| crystal | theory | remark | standard half-cell reduction potential versus SHE [V] |
|---|---|---|---|
| aqueous half-reaction [RuOF4(H2O)] + 2 H⁺ + 2 e⁻ ⇌ [RuF4(H2O)2] | ωB97M-V/C-PCM//B3LYP-D4 with no outer waters | the same calculation in ωB97M-V/SMD missed its lab check | 1.97 |